Computed values

1. clean Mo(110) vs. SiOCH modelled as methylated a-SiO2 with 2.8 Si-CH3/nm² and 1.4 OH/nm², initial uptake of bis(ethylcyclopentadienyl)ruthenium after the inhibitor (dimethylamino)trimethylsilane (100 Pa; a layer with a one-molecule gap in each cell wherever it stays, which leaves SiOCH with none), precursor pressure at the surface 10 Pa: transition-state theory on rev-vdW-DF2//r²SCAN+rVV10 (no better than guessing on published processes) (remark: this method missed its lab check on sticking probabilities; first steps on ideal surfaces, not a film's selectivity; one patch of a glass that a learned potential made; the slab may have a lower form; this approach missed its lab check on selectivity; uptake on Mo(110) may be too high; uptake on SiOCH may be too high) log10 of the ratio of the uptake rate on Mo(110) to that on SiOCH at 250 °C 17.8, log10 of the ratio of the uptake rate on Mo(110) to that on SiOCH at 350 °C 15.0